SrAl, (11-20) thin film, ≈9-Å-thick layer; BEEF-vdW; work function φ 3.39 eV
Ir2RhAl8, (001) thin film, thickness t ≈ 11 Å (ordered-cell indices), Ti substitution at the outermost Al sites; DFT-PBEsol; calculated band-gap energy 0.00 eV